Computed values

4H-SiC(1-100)/SiO2 interface structure, C atom (bonded to 3 Si at 1.78 to 1.79 Å; 3.4 Å from the defect's centre; 1.2 Å into the 4H-SiC from the interface) at interstitial C (charge -1; spin moment 1 μB; 1.2 Å into the amorphous SiO2 from the interface) in a stack by HSE06 (remark: one small model of the interface) -> IAO atomic charge of carbon in the electronic ground state -1.21 e
step Al(CH3)2Cl* → Al(CH3)Cl* + CH3* on the (001) surface of η2-CuAl (b < c < a) with Al/Cu termination by r2SCAN+rVV10//rev-vdW-DF2 (remark: this method puts whole depositions too far uphill) -> ΔrE for separately adsorbed species 0.09 eV
gas-phase ligand-exchange reaction NbHF4 + AlH3 → NbH2F3 + AlH2F by ωB97X-D3(BJ) -> length of the newly formed Nb–H bond in the first product 1.73 Å, first-product Mayer bond order for the newly created Nb–H bond 0.98, net atomic charge of Nb in the first product by Hirshfeld partitioning 0.95 e, length of the newly formed Al–F bond in the second product 1.66 Å, Al–F Mayer bond order in the second product (new bond) 1.08, Hirshfeld atomic charge of Al in the second reaction product 0.61 e
MoP [P-6m2], self-supporting film (orientation (10-10), thickness 0.84 nm), thickness: 6 atomic layers, non-equivalent faces, top termination: P, top-side adsorbate: O (ordered, 9.7 atoms/nm²), T = 300 K, J ∥ [0001] by PBEsol + non-self-consistent spin-orbit coupling on rescaled r2SCAN geometries (remark: not checked against measurements) -> width-normalised ballistic conductance for a chemical potential shift of -0.2 eV 8.37 G₀/nm, width-normalised ballistic conductance for a chemical potential shift of -0.1 eV 6.37 G₀/nm, width-normalised ballistic conductance for a chemical potential shift of +0.1 eV 4.23 G₀/nm, width-normalised ballistic conductance for a chemical potential shift of +0.2 eV 4.18 G₀/nm
α-Al2O3 [R-3c], Zr on Al's site next to Zr on Al's site, in its lowest form at each charge by DD-r2SCAN (remark: the spin is unsure; not checked against measurements) -> lowest principal value of the force dipole tensor at defect charge q = 0 (positive when it dilates the crystal) 29.3 eV, middle principal value of the elastic dipole tensor Pij at q = 0 (positive = expands the crystal) 45.9 eV, maximum eigenvalue of the elastic dipole tensor Pij for q = 0 (positive = expansive) 45.9 eV
ZrSiO4 [I41/amd], Y on Zr's site next to interstitial H, charge -1, spin 1/2, about C1 symmetry, nucleus: O with 1 H at 0.98 Å, 1 Si at 1.68 Å, 1 Zr at 2.33 Å and 1 Y at 2.50 Å, 2.33 Å from the atom with the most spin by r2SCAN on HSE06 geometries (remark: this charge is never the stable one; in a test radical the isotropic part was over 25% off the all-electron value) -> a_iso(¹⁷O) 1.47 MHz, anisotropic ¹⁷O hyperfine coupling constant b (A∥ = a + 2b) -0.78 MHz
CdMg3Te4 [P-43m], rhodium incorporated on the cadmium sublattice, alloy with an ordered atomic arrangement by DD-RSH-CAM -> luminescence band width at 300 K for capture of a hole by the defect with charge -1 0.31 eV
Mo(110) with no preadsorbed species, gain peak (mostly the antisymmetric deformation of CH3 bonded to C) in the infrared difference spectrum (after less before, reacting groups only, field normal to the surface, 20 cm-1 line width) of the step Ru(dmbd)(CO)3 → Ru(dmbd)(CO)2* + CO* (dmbd = 2,3-dimethylbutadiene), A_cell = 1.1 nm² by r2SCAN+rVV10 (remark: not checked against measurements; the product may have lower forms) -> increase in infrared intensity per cell (equivalent single line of the same height) 6.8 km/mol
2H-AlN, sulfur incorporated on the nitrogen sublattice next to boron incorporated on the aluminum sublattice, charge 0, spin 1/2, about Cs symmetry, nucleus: B with 3 N at 1.60 to 1.61 Å, part of the defect and with the most spin by r2SCAN on HSE06 geometries (remark: this charge is never the stable one; in a test radical the isotropic part was over 25% off the all-electron value) -> ¹¹B Fermi contact term A_iso 124 MHz, ¹¹B anisotropic hyperfine constant b (A∥ = a + 2b) 34.4 MHz
bare (110)-oriented tantalum surface, Si atom (in C6H18N3Si; bonded to 3 N, and to Ta of the surface) of reacted SiH(NMe2)3 (split into C6H18N3Si (on Ta) and H (on Ta)), surface coverage 0.81 nm⁻² by RPBE ΔSCF on r2SCAN+rVV10 geometries (remark: its lab check passed, but had no case like this; other products may be lower) -> Si 2p3/2 core-level binding energy relative to EF (calibrated against one experimental peak) 100.67 eV
α-quartz SiO2, interstitial copper atom next to boron incorporated on the silicon sublattice, N↑ − N↓ equivalent to 1 μB at q = +1 and 0 μB at q = 0 by HSE06 -> (+/0) defect level above the top of the valence band 2.74 eV, (+/0) defect level below the bottom of the conduction band 5.08 eV
O-deficient site (V_O) with 2 H added, close to the monoclinic HfO2(001)/a-SiO2 interface, at a depth of 0.2 Å in monoclinic HfO2 from interface 1 by r²SCAN (remark: one site in one model; the defect moves or rebonds away from this site; a nearby site is lower; a lower state of another sort isn't counted; includes a wider rearrangement of the stack; not checked against measurements) -> E_bind(2 H) referenced to free atoms, positive for binding, q = +2 for both initial and final states 4.25 eV
hydroxylated β-Ga2O3(010), with 5.8 terminal OH and 5.8 bridging OH per nm², reaction O-GaEt2* + O3 → O-GaEt(CH2CH2-OOOH)* (oxidant's insertion; following O-H* + GaEt3 → O-GaEt2* + C2H6; the grafted Ga is bonded to one O and one OH of the surface), 1.37 nm² cell by ωB97M-V//r2SCAN+rVV10 (remark: not checked against measurements; a higher saddle may lie on the way; a lower path may exist; one determinant describes ozone poorly) -> ΔETS with reactants at infinite separation as reference 0.55 eV, reverse reaction barrier 2.99 eV
cleavage of the Si–N bond in the cluster model Si(OSiH3)(NH2)2–NHSiH3 of silicon oxynitride by HF2⁻ and NH4⁺ in water, 1 M pre-complexed etchant, +3 explicit H2O, associative route by LC-ωPBE-D3(BJ)/SMD//B3LYP-D4 (remark: this method missed its lab check) -> complexation free energy at 25 °C (reactant complex minus separated reactants) 19.9 kJ/mol, free energy of the Si–F bond-forming transition state TS1 relative to the isolated reactants at 25 °C 22.2 kJ/mol, ΔG(INT1, adduct) at 25 °C relative to separated reactants -35.4 kJ/mol, relative Gibbs energy of TS2 (2 H transfers, 25 °C, separated reactants = 0) -5.0 kJ/mol, ΔG(separated reactants → adduct Int2) at 25 °C -30.2 kJ/mol, free-energy change at 25 °C on going from the isolated reactants to the third transition state (formation of the Si-F bond) -5.8 kJ/mol
Co(0001) with no preadsorbed species, band of the bend of CH bonded to two C (mixed with the bend of CH bonded to two C and two Co; the highest in wavenumber of 3 such; one mode per cell) at the reacting site after the step aniline → NHPh* + H* (aniline dissociates at a bond to H), A_cell = 0.8 nm² by PBEsol (remark: such values missed their lab check in r2SCAN+rVV10; the product may have lower forms) -> harm. freq. 945 cm⁻¹
gas-phase ion-pair formation e⁻ + MgCp(vinyl) → MgCp⁺ + C2H3⁻ + e⁻ by r2SCAN-D4//ωB97X-D3(BJ) (remark: not checked against measurements) -> 0 K thermochemical threshold energy 8.96 eV
second transition state in water-phase cleavage of the Si-O bond of the low-k organosilicate model Si(CH3)(OH)2-OSiH3 by HF, 6 further explicit waters, etchant at 1 mol/L, associative path; at this point: Si-O breaks and H transfer by B3LYP-D4/C-PCM -> Si–O_LG distance (LG: leaving group) 2.000 Å, absolute value of the imaginary frequency 616 cm⁻¹
Fe at the coincidence interface of Cu(111) with Ru(0001), substituting on the most open Cu site, one solute atom per 0.72 nm², matched at 13:12 surface cells, rotated by 16.1°, Ru strained by -2.7% and -2.7% by r²SCAN (remark: not checked against measurements; an idealized interface, with no sites tried inside the Ru) -> ΔE_seg (bulk Cu substitutional reference, negative = exothermic segregation) -0.42 eV
amorphous oxide with a metal composition of In:Ga:Zn = 2:1:3, O atom (bonded to 1 In and 2 Ga; 3.40 Å from the defect) at an O vacancy (charge 0; the missing O was bonded to 3 In; nearest metals In at 1.9 Å, In at 2.0 Å, In at 2.6 Å, Ga at 2.7 Å and Ga at 3.2 Å) by r²SCAN (remark: such values missed their lab check; a learned potential made the glass) -> C_Q (e²qQ/h) of ¹⁷O 3.95 MHz, quadrupolar asymmetry parameter ηQ 0.28
Zr [P63/mmc], Fe on Zr's site at the prismatic ⟨a⟩ edge dislocation, Burgers vector 1/3⟨11-20⟩, line along [0001], glide plane (1-100), one defect per 10.2 Å of line by PBEsol -> distance between Fe and its closest neighboring atom in the bulk 3.06 Å, Löwdin atomic charge on Fe (bulk) 0.55 e, Hirshfeld μ(Fe), bulk site 2.64 μB
gaseous GaMe2(nBu), name: butyldimethylgallium by G0W0@ωB97X-D3(BJ)//ωB97X-D3(BJ) (remark: not checked against measurements) -> BE of occupied level 14 (levels counted from the highest, degeneracies grouped) 21.8 eV, BE of occupied level 15 (levels counted from the highest, degeneracies grouped) 23.0 eV, BE of occupied level 16 (levels counted from the highest, degeneracies grouped) 25.1 eV, BE of occupied level 17 (levels counted from the highest, degeneracies grouped) 25.3 eV
alpha-Si3N4, erbium incorporated on the silicon sublattice, Wyckoff position 6c, coordinated by 4 N at an average distance of 1.74 Å by DD-RSH-CAM (remark: this charge state isn't settled) -> nearest-neighbor Er-N distance (charge state -3) 2.10 Å, magnitude of the Er displacement from its lattice site for defect charge -3 0.23 Å, nearest-neighbor Er-N distance (charge state -5) 2.11 Å, magnitude of the Er displacement from its lattice site for defect charge -5 0.40 Å
single Ni adatom on the uncovered wurtzite ZnO(10-10) surface by transition-state theory on HSE06//r2SCAN+rVV10 with r2SCAN+rVV10's prefactor (remark: the same calculation in r2SCAN+rVV10 missed its lab check on barriers; the adatom is metastable, as it's lower once it enters or rearranges the surface) -> k_hop,2 per path, second-easiest direction (T = 25 °C) 2.2e-09 s⁻¹, k_hop,2 per path, second-easiest direction (T = 100 °C) 4.4e-05 s⁻¹, k_hop,2 per path, second-easiest direction (T = 250 °C) 3.5 s⁻¹, k_hop,2 per path, second-easiest direction (T = 400 °C) 1900 s⁻¹
the reaction SiH4* + F* → SiH3* + HF* on Si-terminated C54-TiSi2(111) precovered with 15.4 F per nm², 1.36 nm² cell by optB88-vdW//rev-vdW-DF2 (remark: the same calculation in rev-vdW-DF2 missed its lab check on clean surfaces' barriers; the surface itself rearranges; the layer rearranges into a lower form than its reference; the layer has a lower arrangement that the search missed; may include a further rebuilding of the surface; the products may have a lower form, or attract; a lower path may have been missed) -> transition-state energy relative to the separately adsorbed products 0.00 eV
2H-MoTe2 [P63/mmc], interstitial titanium atom by DD-RSH-CAM (remark: a lower state may be missing; less sure for a partly filled d or f shell; this method missed its lab check) -> (0/-) defect level above the top of the valence band 0.77 eV, (0/-) defect level below the bottom of the conduction band 0.37 eV
parallel MgBr2-on-HfSe2 heterobilayer sliding from the AbC AbC to the AbC BcA configuration, sites labeled bottom to top, uppercase for anions and lowercase for cations, strained to the same lattice parameter by LDA (remark: not checked against measurements; the LDA lacks long-range dispersion) -> interlayer binding energy (AbC AbC stacking) 9.12 meV/Å^2
OOH on CH3-precovered Ru(0001) (5.9 CH3/nm²), lateral cell area: 1.02 nm² by RPBE//rev-vdW-DF2 (remark: the same calculation in rev-vdW-DF2 missed its lab check on clean surfaces; an adsorbed state may be short-lived; a bond is so stretched that an adsorbate may be little more than its pieces; includes a transfer of charge that depends on the cell, and is probably overstated) -> E_ads − E_ads(clean surface), positive if weaker 0.48 eV
bare Pd(111) facet, reaction H2 → H* + H* (dissociative adsorption), lateral cell area of 1.05 nm² by RPBE//r2SCAN+rVV10 (remark: r2SCAN+rVV10 missed its lab check on barriers; its electronic state is in doubt) -> surface reaction barrier from the adsorbed reactant, E_act 0.05 eV, ΔETS with reactants at infinite separation as reference 0.09 eV, reverse reaction barrier 0.84 eV, maximum uphill energy along the reaction pathway, from any state to any later one 0.09 eV
amorphous Ta3N5, reaction Ta-N + HBr → Ta-Br + H-N of one molecule with one Ta-N bond, lowest found in a search over such bonds by PBE0-D3(BJ) on r2SCAN+rVV10 geometries (remark: the same calculation in r2SCAN+rVV10 missed its lab check on reaction energies; a learned potential made the glass; the search is unsure in glasses with a metal; the attacked bond doesn't fully break) -> reaction energy relative to the gas-phase molecule and the pristine glass (negative = exothermic) -0.95 eV
fifth transition state in the aqueous cleavage of the Si-N bond of Si(NH2)2(OH)-NHSiH3 (a cluster model of silicon nitride) by HF with acetic acid, 3 further explicit waters, etchant at 1 mol/L, its parts already together, associative path; at this point: 2 H transfers by B3LYP-D4/C-PCM -> Si–N_LG distance (LG: leaving group) 1.856 Å, absolute value of the imaginary frequency 832 cm⁻¹
amorphous oxide with a metal composition of In:Ga:Zn = 1:4:1, O atom (bonded to 3 Ga at 1.83 to 1.96 Å), quenched sample no. 8, free of defects by LAK on r2SCAN geometries (remark: such values missed their lab check; a learned potential made the glass) -> C_Q (e²qQ/h) of ¹⁷O 4.47 MHz
Al3Nb [I4/mmm], rhodium diffusing by the vacancy mechanism, Al-substitutional, in a pair with V_Al, rich limits at Δμi = 0 or zero vacancy formation energy, whichever is reached first, without other compounds by r²SCAN (remark: this method missed its lab check; diffusion in real samples may be far faster) -> activation energy of diffusion with equilibrium vacancies, Nb-rich 3.69 eV, activation energy of diffusion with equilibrium vacancies, Al-rich 4.33 eV